Simulation summary

According to r²SCAN, rhombohedral AgIn5Hf2(BO3)8 (R-3) has a mean atomic volume of 10.8 Å³/atom.

At the r2SCAN+rVV10 level, tetragonal Na2MgSnSe4 (I-42m) shows a mean atomic volume of 24.5 Å³/atom.